Computed values

[HSE06 hybrid DFT] beta-PdCu, Au substituting for Pd, on 1 of 16 sublattice sites (remark: doubtful): density of states within about 0.4 eV of the Fermi level = 0.243 states/eV per atom